DFT results

When a surface Ta atom (bonded to 5 N, and to Cl of the adsorbate; 0.6 Å below the adsorbate-free surface's top heavy atom; one of 4 alike) beside reacted SiCl4 (split into Si (on N) and 4 × Cl (on Ta)) on clean, distorted cubic TaN(100) surface (coverage 0.65 per nm²) is calculated with RPBE ΔSCF on r2SCAN+rVV10 geometries (remark: its lab check passed, but had no case like this; the thin slab distorts; the surface is metastable, as it has a lower form; the slab is probably too thin, so it may be 0.4 eV off; other products may be lower), the tantalum 4f7/2 core-electron binding energy shift (ΔCEBE) from the same level in the substrate is -0.11 eV.